DFT results

According to rev-vdW-DF2, Al(CH3)2 adsorbed on the (110) face of IrAl terminated by both aluminum and iridium and already bearing 15.6 iridium adatoms per square nanometer (supercell area of 1.02 nm²) (remark: an adsorbed state may be short-lived) has a shortest Al–Ir bond length between adsorbate and surface of 2.45 Å, a shortest C–Ir bond length between adsorbate and surface of 2.18 Å, a longest Al–C bond in the adsorbed species of 2.31 Å and a longest C–H bond in the adsorbed species of 1.11 Å.